DFT-PBE predicts that 6H-SiC [P63mc] (started as P63mc) has a structural energy difference relative to the R3m form of -0.26 meV atom⁻¹.